Relaxed structures from a DFT study of HF adsorbed on Ru/Si-terminated CsCl-type RuSi(110) precovered with 14.4 F per nm²

They can include metastable forms and reference structures, such as a clean host or a free molecule. Learned potentials proposed many of the starting structures, and made any amorphous part.

A slab (F15HRu32Si32), relaxed in rev-vdW-DF2 with the first 32 atoms held:
80
Lattice="10.1525 0 0 -3.3842 9.5719 0 0 0 22.5" pbc="T T F"
Ru 0.846 1.196 6
Si 3.384 1.196 6
Ru 5.922 1.196 6
Si 8.46 1.196 6
Si 0 3.59 6
Ru 2.538 3.59 6
Si 5.076 3.59 6
Ru 7.614 3.59 6
Ru -0.846 5.982 6
Si 1.692 5.982 6
Ru 4.23 5.982 6
Si 6.768 5.982 6
Si -1.692 8.375 6
Ru 0.846 8.375 6
Si 3.384 8.375 6
Ru 5.922 8.375 6
Si 0 0 8.072
Ru 2.538 0 8.072
Si 5.076 0 8.072
Ru 7.614 0 8.072
Ru -0.846 2.393 8.072
Si 1.692 2.393 8.072
Ru 4.23 2.393 8.072
Si 6.768 2.393 8.072
Si -1.692 4.786 8.072
Ru 0.846 4.786 8.072
Si 3.384 4.786 8.072
Ru 5.922 4.786 8.072
Ru -2.538 7.179 8.072
Si 0 7.179 8.072
Ru 2.538 7.179 8.072
Si 5.076 7.179 8.072
Ru 5.92 1.15 10.016
Ru 0.868 1.198 10.008
Ru -0.875 5.983 10.018
Ru 4.216 5.979 9.988
Si 8.532 1.145 10.116
Ru 2.53 3.579 10.062
Si 5.036 3.636 10.144
Ru 7.571 3.551 10.067
Ru 0.805 8.313 10.079
Ru 5.884 8.349 10.079
Si 3.439 1.17 10.168
Si -0.07 3.631 10.169
Si 1.738 5.957 10.186
Si 6.812 5.995 10.23
Si -1.765 8.436 10.219
Si 3.345 8.389 10.317
Ru -0.76 2.273 11.963
Ru 4.275 2.38 12.028
Ru 5.824 4.89 12.038
Ru 2.529 0.075 12.053
Si 6.817 2.45 12.149
Ru 0.805 4.753 12.054
Ru 2.707 7.005 12.13
Ru 7.538 0.124 12.161
Si 0.035 7.145 12.168
Si 1.72 2.362 12.275
Ru -2.458 7.201 12.253
Si 3.411 4.702 12.376
Si 5.209 7.267 12.565
F 0.545 8.29 13.35
F 6.958 3.325 13.575
F 9.591 0.386 13.678
F -0.839 4.614 13.809
F 1.5 2.608 13.894
F 3.525 4.336 13.978
Si -2.822 8.743 13.998
F 4.917 1.293 14.114
Si 6.34 0.447 14.221
Si -1.782 5.95 14.162
F 4.95 7.372 14.199
F 1.883 0.133 14.25
F 2.251 6.567 14.395
H 2.299 7.405 14.882
F 7.219 5.378 15.102
F 7.246 1.272 15.245
F -0.779 6.688 15.18
F 2.458 8.836 15.244
F 6.984 8.39 15.509

A slab (F15HRu32Si32), relaxed in rev-vdW-DF2 with the first 32 atoms held:
80
Lattice="10.1525 0 0 -3.3842 9.5719 0 0 0 22.5" pbc="T T F"
Ru 0.846 1.196 6
Si 3.384 1.196 6
Ru 5.922 1.196 6
Si 8.46 1.196 6
Si 0 3.59 6
Ru 2.538 3.59 6
Si 5.076 3.59 6
Ru 7.614 3.59 6
Ru -0.846 5.982 6
Si 1.692 5.982 6
Ru 4.23 5.982 6
Si 6.768 5.982 6
Si -1.692 8.375 6
Ru 0.846 8.375 6
Si 3.384 8.375 6
Ru 5.922 8.375 6
Si 0 0 8.072
Ru 2.538 0 8.072
Si 5.076 0 8.072
Ru 7.614 0 8.072
Ru -0.846 2.393 8.072
Si 1.692 2.393 8.072
Ru 4.23 2.393 8.072
Si 6.768 2.393 8.072
Si -1.692 4.786 8.072
Ru 0.846 4.786 8.072
Si 3.384 4.786 8.072
Ru 5.922 4.786 8.072
Ru -2.538 7.179 8.072
Si 0 7.179 8.072
Ru 2.538 7.179 8.072
Si 5.076 7.179 8.072
Ru 0.85 1.147 10.048
Ru 5.936 1.183 9.975
Ru 4.171 5.934 10.037
Ru -0.846 6.006 10.038
Ru 0.836 8.341 9.993
Si 3.462 1.198 10.119
Ru 2.5 3.542 10.079
Ru 7.598 3.587 10.065
Si 5.084 3.651 10.141
Si 8.491 1.163 10.182
Si -0.083 3.594 10.18
Si 1.708 5.95 10.175
Si 6.854 6.015 10.228
Ru 5.764 8.341 10.25
Si 3.299 8.387 10.233
Si -1.69 8.457 10.229
Ru 2.88 0.009 12.047
Ru -0.793 2.247 12.03
Ru 4.379 2.401 11.996
Ru 0.789 4.69 12.048
Ru 5.922 4.942 12.038
Si 0.093 7.143 12.05
Ru 2.465 7.208 12.105
Si 1.821 2.269 12.181
Si 3.357 4.782 12.24
Ru 6.952 0.401 12.262
Si 6.903 2.739 12.29
Ru -2.34 7.29 12.278
Si 5.573 7.703 12.674
F 5.027 6.407 13.576
F 0.035 0.733 13.693
F 4.864 8.771 13.748
F 1.713 2.647 13.782
F 7.003 3.556 13.757
F -0.718 4.679 13.836
F 3.341 4.579 13.862
Si -2.415 8.954 13.953
Si -1.586 6.073 14.178
F 2.417 0.09 14.319
Si 5.795 0.839 14.28
F 4.636 1.987 14.393
F 2.493 6.987 14.366
H 2.074 7.767 14.765
F -0.436 6.837 15.027
F 1.618 9.172 15.022
F 7.528 5.603 15.287
F 6.861 1.22 15.403
F -2.919 8.559 15.417

A slab (F15HRu32Si32), relaxed in rev-vdW-DF2 with the first 32 atoms held:
80
Lattice="10.1525 0 0 -3.3842 9.5719 0 0 0 22.5" pbc="T T F"
Ru 0.846 1.196 6
Si 3.384 1.196 6
Ru 5.922 1.196 6
Si 8.46 1.196 6
Si 0 3.59 6
Ru 2.538 3.59 6
Si 5.076 3.59 6
Ru 7.614 3.59 6
Ru -0.846 5.982 6
Si 1.692 5.982 6
Ru 4.23 5.982 6
Si 6.768 5.982 6
Si -1.692 8.375 6
Ru 0.846 8.375 6
Si 3.384 8.375 6
Ru 5.922 8.375 6
Si 0 0 8.072
Ru 2.538 0 8.072
Si 5.076 0 8.072
Ru 7.614 0 8.072
Ru -0.846 2.393 8.072
Si 1.692 2.393 8.072
Ru 4.23 2.393 8.072
Si 6.768 2.393 8.072
Si -1.692 4.786 8.072
Ru 0.846 4.786 8.072
Si 3.384 4.786 8.072
Ru 5.922 4.786 8.072
Ru -2.538 7.179 8.072
Si 0 7.179 8.072
Ru 2.538 7.179 8.072
Si 5.076 7.179 8.072
Ru 4.234 5.99 9.943
Ru 0.83 1.139 10.02
Ru 5.916 1.15 10.02
Ru 2.514 3.535 9.976
Ru -0.864 5.94 10.022
Si 3.428 1.179 10.13
Ru 7.55 3.529 10.106
Si 1.747 5.938 10.12
Ru 5.838 8.358 10.147
Si 8.512 1.146 10.18
Si -0.085 3.543 10.216
Si 4.966 3.588 10.172
Si 6.792 5.905 10.216
Si -1.805 8.307 10.187
Ru 0.768 8.325 10.169
Si 3.288 8.352 10.281
Ru 5.631 4.888 12.029
Ru 2.214 0.089 12.052
Ru -0.734 2.215 12.075
Ru 4.156 2.299 12.063
Ru 0.922 4.646 12.064
Ru 2.784 6.873 12.088
Ru -2.422 7.03 12.091
Ru 7.315 0.163 12.176
Si 6.826 2.519 12.211
Si 0.283 7.011 12.262
Si 5.23 7.293 12.284
Si 1.693 2.35 12.768
Si 3.267 4.486 12.752
F 6.665 3.39 13.643
F 0.232 7.784 13.728
F 5.17 8.244 13.665
F -1.809 5.39 13.786
Si -0.384 4.578 14.008
F 4.751 1.472 14.179
Si -2.112 9.321 14.248
Si 6.16 0.614 14.255
F -0.969 3.07 14.31
F 3.614 4.356 14.336
F 1.764 2.405 14.408
F 2.7 6.774 14.391
F -2.542 7.741 14.372
F -0.077 0.496 14.671
H 2.425 7.603 14.821
F 2.213 8.976 15.212
F 7.086 1.353 15.316
F 0.104 5.084 15.434
F -1.074 9.498 15.437

A slab (F15HRu32Si32), relaxed in rev-vdW-DF2 with the first 32 atoms held:
80
Lattice="10.1525 0 0 -3.3842 9.5719 0 0 0 22.5" pbc="T T F"
Ru 0.846 1.196 6
Si 3.384 1.196 6
Ru 5.922 1.196 6
Si 8.46 1.196 6
Si 0 3.59 6
Ru 2.538 3.59 6
Si 5.076 3.59 6
Ru 7.614 3.59 6
Ru -0.846 5.982 6
Si 1.692 5.982 6
Ru 4.23 5.982 6
Si 6.768 5.982 6
Si -1.692 8.375 6
Ru 0.846 8.375 6
Si 3.384 8.375 6
Ru 5.922 8.375 6
Si 0 0 8.072
Ru 2.538 0 8.072
Si 5.076 0 8.072
Ru 7.614 0 8.072
Ru -0.846 2.393 8.072
Si 1.692 2.393 8.072
Ru 4.23 2.393 8.072
Si 6.768 2.393 8.072
Si -1.692 4.786 8.072
Ru 0.846 4.786 8.072
Si 3.384 4.786 8.072
Ru 5.922 4.786 8.072
Ru -2.538 7.179 8.072
Si 0 7.179 8.072
Ru 2.538 7.179 8.072
Si 5.076 7.179 8.072
Ru 2.541 3.572 9.942
Ru 0.859 1.201 10.03
Ru 7.677 3.639 9.999
Ru 4.266 6.005 9.987
Si 8.518 1.158 10.147
Ru 5.936 1.294 10.115
Ru -0.757 6.037 10.115
Ru 0.857 8.375 10.076
Ru 5.906 8.366 10.061
Si 3.464 1.2 10.158
Si 0.003 3.677 10.227
Si 5.11 3.683 10.217
Si 1.769 5.936 10.206
Si 6.855 5.974 10.209
Si 3.336 8.407 10.211
Si -1.732 8.484 10.239
Ru 9.271 2.336 11.974
Ru 3.989 2.658 12.042
Ru 2.561 0.125 12.14
Si 1.528 2.306 12.063
Ru 1.172 4.628 12.118
Ru 5.852 4.953 12.12
Ru 2.723 7.032 12.112
Ru -2.508 7.167 12.134
Ru 4.11 9.56 12.12
Si 5.094 7.227 12.157
Si -0.173 7.309 12.173
Si 6.182 1.829 12.651
Si 3.518 4.883 12.859
F 7.331 2.993 13.058
F 0.518 6.736 13.581
F 5.797 7.738 13.632
F 9.726 0.883 13.828
F -0.998 4.508 13.814
F 5.242 2.128 14.002
Si 8.105 5.75 13.977
Si 1.17 0.432 14.088
Si 2.81 9.018 14.07
F 1.191 9.254 14.071
F 6.679 5.034 14.394
F 3.629 4.83 14.467
F 2.869 7.461 14.551
F 1.693 1.677 14.961
F -2.369 8.836 15.159
F 6.766 0.201 15.354
F -1.569 6.314 15.405
F 0.97 5.147 15.985
H 0.164 5.62 16.059

A slab (F15HRu32Si32), relaxed in rev-vdW-DF2 with the first 32 atoms held:
80
Lattice="10.1525 0 0 -3.3842 9.5719 0 0 0 22.5" pbc="T T F"
Ru 0.846 1.196 6
Si 3.384 1.196 6
Ru 5.922 1.196 6
Si 8.46 1.196 6
Si 0 3.59 6
Ru 2.538 3.59 6
Si 5.076 3.59 6
Ru 7.614 3.59 6
Ru -0.846 5.982 6
Si 1.692 5.982 6
Ru 4.23 5.982 6
Si 6.768 5.982 6
Si -1.692 8.375 6
Ru 0.846 8.375 6
Si 3.384 8.375 6
Ru 5.922 8.375 6
Si 0 0 8.072
Ru 2.538 0 8.072
Si 5.076 0 8.072
Ru 7.614 0 8.072
Ru -0.846 2.393 8.072
Si 1.692 2.393 8.072
Ru 4.23 2.393 8.072
Si 6.768 2.393 8.072
Si -1.692 4.786 8.072
Ru 0.846 4.786 8.072
Si 3.384 4.786 8.072
Ru 5.922 4.786 8.072
Ru -2.538 7.179 8.072
Si 0 7.179 8.072
Ru 2.538 7.179 8.072
Si 5.076 7.179 8.072
Ru 0.851 1.196 10.032
Ru 5.919 1.189 9.968
Ru 2.536 3.543 10.024
Ru 4.253 5.964 9.983
Si 3.444 1.171 10.139
Si 8.48 1.152 10.129
Ru 7.597 3.57 10.064
Ru -0.789 5.943 10.08
Ru 0.821 8.32 10.116
Ru 5.825 8.398 10.1
Si -0.056 3.58 10.201
Si 5.055 3.623 10.18
Si 1.745 5.907 10.234
Si 6.818 5.93 10.199
Si 3.295 8.316 10.228
Si -1.789 8.474 10.182
Ru 9.3 2.218 11.987
Ru 2.499 0.088 12.13
Ru 7.142 0.182 12.08
Ru 4.281 2.367 12.062
Ru 0.914 4.583 12.109
Ru 5.816 4.923 12.116
Ru 2.728 6.95 12.13
Ru 7.57 7.173 12.087
Si -0.261 7.301 12.076
Si 5.064 7.369 12.209
Si 1.78 2.339 12.258
Si 6.814 2.628 12.304
Si 3.482 4.639 12.657
F 0.533 6.631 13.397
F 5.045 8.245 13.638
F -1.076 4.5 13.674
Si 5.513 0.417 13.822
F 1.434 3.006 13.798
F -0.336 0.978 13.905
F 7.313 2.66 13.891
Si 8.042 5.755 13.93
F 0.736 9.107 13.89
Si 1.086 0.134 14.053
F 4.812 1.825 14.322
F 3.489 4.491 14.274
F 6.617 5.053 14.375
F 2.799 7 14.672
F -2.856 8.35 14.718
H 2.988 7.833 15.097
F 2.834 9.51 15.214
F 1.836 0.805 15.293
F -1.531 6.259 15.326

A slab (F15HRu32Si32), relaxed in rev-vdW-DF2 with the first 32 atoms held:
80
Lattice="10.1525 0 0 -3.3842 9.5719 0 0 0 22.5" pbc="T T F"
Ru 0.846 1.196 6
Si 3.384 1.196 6
Ru 5.922 1.196 6
Si 8.46 1.196 6
Si 0 3.59 6
Ru 2.538 3.59 6
Si 5.076 3.59 6
Ru 7.614 3.59 6
Ru -0.846 5.982 6
Si 1.692 5.982 6
Ru 4.23 5.982 6
Si 6.768 5.982 6
Si -1.692 8.375 6
Ru 0.846 8.375 6
Si 3.384 8.375 6
Ru 5.922 8.375 6
Si 0 0 8.072
Ru 2.538 0 8.072
Si 5.076 0 8.072
Ru 7.614 0 8.072
Ru -0.846 2.393 8.072
Si 1.692 2.393 8.072
Ru 4.23 2.393 8.072
Si 6.768 2.393 8.072
Si -1.692 4.786 8.072
Ru 0.846 4.786 8.072
Si 3.384 4.786 8.072
Ru 5.922 4.786 8.072
Ru -2.538 7.179 8.072
Si 0 7.179 8.072
Ru 2.538 7.179 8.072
Si 5.076 7.179 8.072
Ru 2.519 3.604 9.94
Ru 7.61 3.606 10.023
Ru 4.25 6.027 9.971
Ru 0.866 8.38 10.032
Ru 5.944 8.362 10.027
Ru 0.855 1.231 10.088
Ru 5.958 1.23 10.116
Si 8.529 1.214 10.098
Si 5.026 3.659 10.146
Ru -0.808 6.019 10.062
Si 3.444 1.187 10.159
Si -0.009 3.672 10.215
Si 1.768 5.997 10.191
Si 6.808 5.968 10.184
Si -1.719 8.456 10.24
Si 3.404 8.46 10.278
Ru 9.169 2.465 12.029
Ru 3.978 2.586 12.009
Ru 1.118 4.691 12.086
Ru 5.808 4.883 12.059
Ru 2.716 7.134 12.116
Ru -0.665 9.545 12.059
Ru 7.835 0.092 12.158
Si 6.533 2.453 12.219
Ru -2.516 7.134 12.207
Si 0.022 7.049 12.348
Si 1.545 2.232 12.392
Si 3.495 4.897 12.738
Si 5.217 7.317 12.663
F 8.645 4.075 13.556
F 4.742 0.246 13.811
F 9.664 0.195 13.829
F 6.327 2.34 13.855
Si 7.836 5.507 13.902
Si 2.877 9.238 13.909
F 1.16 2.196 13.982
F 0.176 7.098 14.041
Si -2.7 8.596 14.054
F 6.379 4.867 14.322
F 5.075 7.302 14.305
F 2.535 7.677 14.333
F -1.315 9.473 14.266
F 0.884 4.779 14.393
F 3.548 4.855 14.358
H 0.669 5.7 14.589
F 6.884 0.194 15.272
F -1.674 5.76 15.34
F 7.204 8.189 15.57

A slab (F14Ru32Si32), relaxed in rev-vdW-DF2 with the first 32 atoms held:
78
Lattice="10.1525 0 0 -3.3842 9.5719 0 0 0 22.5" pbc="T T F"
Ru 0.846 1.196 6
Si 3.384 1.196 6
Ru 5.922 1.196 6
Si 8.46 1.196 6
Si 0 3.59 6
Ru 2.538 3.59 6
Si 5.076 3.59 6
Ru 7.614 3.59 6
Ru -0.846 5.982 6
Si 1.692 5.982 6
Ru 4.23 5.982 6
Si 6.768 5.982 6
Si -1.692 8.375 6
Ru 0.846 8.375 6
Si 3.384 8.375 6
Ru 5.922 8.375 6
Si 0 0 8.072
Ru 2.538 0 8.072
Si 5.076 0 8.072
Ru 7.614 0 8.072
Ru -0.846 2.393 8.072
Si 1.692 2.393 8.072
Ru 4.23 2.393 8.072
Si 6.768 2.393 8.072
Si -1.692 4.786 8.072
Ru 0.846 4.786 8.072
Si 3.384 4.786 8.072
Ru 5.922 4.786 8.072
Ru -2.538 7.179 8.072
Si 0 7.179 8.072
Ru 2.538 7.179 8.072
Si 5.076 7.179 8.072
Ru 2.532 3.589 9.93
Ru 7.606 3.617 10.026
Ru 4.256 6.031 9.97
Ru 0.869 8.387 10.03
Ru 5.943 8.37 10.027
Ru 0.863 1.227 10.087
Ru 5.959 1.242 10.122
Si 8.53 1.211 10.107
Ru -0.811 6.031 10.081
Si 3.446 1.185 10.17
Si -0.029 3.655 10.181
Si 5.025 3.669 10.155
Si 1.778 6.003 10.158
Si 6.811 5.982 10.202
Si -1.714 8.462 10.25
Si 3.414 8.471 10.284
Ru 9.175 2.466 12.023
Ru 3.975 2.599 12.02
Ru 1.139 4.67 11.991
Ru 5.802 4.905 12.079
Ru 2.699 7.133 12.095
Ru -0.655 9.542 12.09
Ru 7.821 0.1 12.169
Si 6.54 2.489 12.233
Ru 7.604 7.191 12.233
Si -0.024 7.033 12.269
Si 1.544 2.254 12.42
Si 5.185 7.332 12.709
Si 3.478 4.903 12.758
F -1.378 4.194 13.595
F 4.711 0.325 13.775
F 9.664 0.282 13.831
F 0.26 6.358 13.784
F 6.397 2.349 13.872
Si 7.904 5.58 13.946
Si 2.82 9.238 13.89
F 1.221 2.302 14.026
Si -2.73 8.655 14.074
F 6.446 4.874 14.292
F 4.997 7.296 14.344
F 2.357 7.706 14.29
F -1.323 9.495 14.307
F 3.387 4.881 14.376
F 6.826 0.155 15.268
F -1.725 5.873 15.416
F 7.124 8.265 15.583
